Calculated properties

Formula	Case	Theory	Distance from the Hg center to the ligand's coordinated ring nitrogen [Å]	Length of the shortest Hg–OH₂ bond [Å]	Length of the longest mercury–water bond [Å]
[Hg(C$_6$H$_5$N$_3$)(H$_2$O)$_5$]²⁺ in aqueous solution	distorted octahedral, singlet, ligand bound by 1 ring N, protonated at ring N; ligand, in any protonation state: benzotriazole	B3LYP-D4/C-PCM with no outer waters	2.190	2.306	2.553